tetragonal ruthenium(IV) oxide in P42/mnm, P interstitial (P_i), p(P2) = 1 bar, compound formation neglected | PBEsol on rescaled r2SCAN geometries (remark: not checked against measurements; run without spin, though r2SCAN would give the crystal moments; beyond the dilute limit, so only a formal value) | log₁₀ solubility of P (P/host atomic ratio) at 100 °C 4.1 | log₁₀ solubility of P (P/host atomic ratio) at 400 °C -0.1